First-principles data

Within scalar-relativistic MP2, the sulfur–krypton neutral-atom pair in isolation (lowest state found, referenced to the free atoms) (remark: not checked against measurements) is found to have a pair potential V(r) at r = 2.6 Å of 0.580 eV, a pair potential V(r) at r = 2.8 Å of 0.281 eV, a pair potential V(r) at r = 3 Å of 0.125 eV and a pair potential V(r) at r = 3.25 Å of 0.033 eV.
CH3C(C)CHC(C)CH2* dissociation into CH3C(C)CH* and CH2CC* on Ru(10-15) was studied in harmonic transition-state theory on rev-vdW-DF2 (remark: this method missed its lab check on barriers), where its log10(k1/s⁻¹), forward step, T = 200 °C equals 1.1, its log10(k1/s⁻¹), forward step, T = 300 °C equals 3.3, its log10(k1/s⁻¹), forward step, T = 400 °C equals 4.9 and its log10 of the backward rate constant in site⁻¹ s⁻¹ at 300 °C and unit coverages equals 4.2.
An O atom (bonded to 4 In; 3.87 Å from the defect) at an O vacancy (charge 0; the missing O was bonded to 1 In, 2 Ga and 1 Zn; nearest metals Zn at 1.5 Å, Ga at 1.7 Å, Ga at 2.3 Å, In at 2.4 Å and Ga at 3.7 Å) in low-density amorphous InGaZnO4 (5.53 g/cm³) was studied in DFT (r2SCAN) (remark: not checked against measurements; a learned potential made the glass; with the core hole its sign may differ), where its ΔEB(O 1s, initial state) with respect to the pristine-film O average equals -0.11 eV and its initial-state O 1s core-level binding energy shift relative to the same atom in the defect-free structure equals 0.05 eV.
Within r2SCAN+rVV10//rev-vdW-DF2, the decomposition SiCl3F* → SiCl2F* + Cl* over Si-terminated IrSi(011), indexed with b < a < c (remark: the same calculation in rev-vdW-DF2 missed its lab check) is found to have a transition-state energy relative to the adsorbed reactant of 0.72 eV and an ETS − E(gas-phase reactant) of 0.22 eV.